Computed values

With PBEsol on HSE06 geometries, we obtain for Mg on Ga's site next to Zn on Ga's site in wurtzite GaN [P63mc] (charge -1, spin 1/2, about C1 symmetry, nucleus: Mg with 4 N at 2.01 to 2.10 Å, part of the defect, 2.1 Å from the atom with the most spin) (remark: the isotropic part lacks core polarization) an isotropic part of the ²⁵Mg hyperfine tensor of 1.75 MHz and a b(²⁵Mg) = (A∥ − a)/2 of -0.75 MHz.
Calculations on Mg on the B site complexed with a vacant B site in cubic BN (charge -1, spin 1/2, about C1 symmetry, nucleus: Mg with 4 N at 1.86 to 1.97 Å, part of the defect, 2.81 Å from the atom with the most spin) with HSE06 hybrid DFT (remark: the ground state is unsure; the isotropic part lacks core polarization) yield an isotropic part of the ²⁵Mg hyperfine tensor of 0.06 MHz and a b(²⁵Mg) = (A∥ − a)/2 of -0.12 MHz.
With PBEsol on HSE06 geometries, we obtain for B on Mg's site next to N on O's site in MgO [Fm-3m] (charge -1, spin 1/2, about Cs symmetry, nucleus: Mg with 5 O at 2.02 to 2.15 Å, 1 N at 2.09 Å and 1 B at 2.38 Å, 2.38 Å from the atom with the most spin) (remark: this charge is never the stable one; the isotropic part lacks core polarization) an isotropic part of the ²⁵Mg hyperfine tensor of -8.97 MHz and a b(²⁵Mg) = (A∥ − a)/2 of -0.14 MHz.
With r2SCAN on HSE06 geometries, we obtain for Mg on the Ge site in quartz-type GeO<sub>2</sub> (charge +1, spin 3/2, about C2 symmetry, nucleus: Mg with 4 O at 1.90 to 1.97 Å, part of the defect, 1.97 Å from the atom with the most spin) (remark: a lower, rearranged state exists; the ground state is unsure; the isotropic part lacks core polarization) an isotropic part of the ²⁵Mg hyperfine tensor of 4.23 MHz and a b(²⁵Mg) = (A∥ − a)/2 of -0.05 MHz.
Calculations on F on the O site complexed with Mg on the Al site in alpha-Al<sub>2</sub>O<sub>3</sub> [R-3c, #167] (charge +1, spin 1/2, about C1 symmetry, nucleus: Mg with 1 F at 1.93 Å and 5 O at 1.93 to 2.22 Å, part of the defect, 2.22 Å from the atom with the most spin) with DD-PBE0 on HSE06 geometries (remark: HSE06, which gave the structure, may spread the hole too far; the isotropic part lacks core polarization) yield an isotropic part of the ²⁵Mg hyperfine tensor of 2.44 MHz and a b(²⁵Mg) = (A∥ − a)/2 of -0.61 MHz.
With r2SCAN on HSE06 geometries, we obtain for Mg on the Ga site complexed with H at an interstitial site in zinc-blende GaP [F-43m, #216] (charge -1, spin 1/2, about Cs symmetry, nucleus: Mg with 1 H at 2.13 Å and 4 P at 2.44 to 2.49 Å, part of the defect, 3.92 Å from the atom with the most spin) (remark: this charge is never the stable one; the isotropic part lacks core polarization) an isotropic part of the ²⁵Mg hyperfine tensor of -6.76 MHz and a b(²⁵Mg) = (A∥ − a)/2 of -0.54 MHz.
Calculations on B on Si's site next to Mg on Si's site in 4H-SiC [P63mc] (4H polytype, charge 0, spin 3/2, on the quasi-cubic site of Si and the quasi-cubic site of Si, about C1 symmetry, nucleus: Mg with 4 C at 2.12 to 2.16 Å, part of the defect, 2.12 Å from the atom with the most spin) with HSE06 hybrid DFT (remark: the ground state is unsure; the isotropic part lacks core polarization) yield an isotropic part of the ²⁵Mg hyperfine tensor of 8.00 MHz and a b(²⁵Mg) = (A∥ − a)/2 of -0.32 MHz.
Calculations on Mg on the Hf site complexed with H at an interstitial site in ordered Hf<sub>0.5</sub>Zr<sub>0.5</sub>O<sub>2</sub> [Pc, #7] (polar orthorhombic phase, Hf and Zr in alternate (001) planes, charge 0, spin 1/2, about C1 symmetry, nucleus: Mg with 7 O at 2.06 to 2.36 Å and 1 H at 2.14 Å, part of the defect, 2.1 Å from the atom with the most spin) with PBEsol on HSE06 geometries (remark: this charge is never the stable one; the isotropic part lacks core polarization) yield an isotropic part of the ²⁵Mg hyperfine tensor of 2.71 MHz and a b(²⁵Mg) = (A∥ − a)/2 of -0.17 MHz.